First-principles data

| compound | case | theory | remark | result |
|---|---|---|---|---|
| gaseous AlH3(SMe2)⁺ | doublet, cation of: (dimethyl sulfide)trihydridoaluminium | ωB97X-D3(BJ) | - | max Hirshfeld ρ_spin (one lone H on the central Al) 0.32; Hirshfeld spin population on the dimethyl sulfide ligand 0.03 |
| freestanding ZrO2 membrane with (100) faces and 6 cation layers, derived from the antipolar orthorhombic Pbca polymorph | indexed on a 10.1 × 5.3 × 5.1 Å cell, with 1 HF taken up on each face per 27 Å² cell | PBEsol on r²SCAN+rVV10 geometries | not checked against measurements; sensitive to the arrangement of H | size of the vacuum-level shift from one face to the other 0.02 eV |